Calculated properties

r2SCAN+rVV10 run on TaP4S4Cl5 in P-1 finished: mean Ta Bader volume = 11.1 Å3, mean P Bader volume = 19.0 Å3, mean S Bader volume = 27.3 Å3, mean Cl Bader volume = 30.5 Å3
r²SCAN run on YMgRu in P-62m, No. 189 finished: 4d-projected local density of states at the Fermi level per eV per yttrium atom = 0.47, 4d-projected local density of states at the Fermi level per eV per ruthenium atom = 0.77
r²SCAN run on RbK2CdF5 in Immm, No. 71 finished: E_form = -2.79 eV per atom
r²SCAN run on MgGa2SiN4 in I-42m finished: valence-band separation Ev1 − Ev2 = 0.48 eV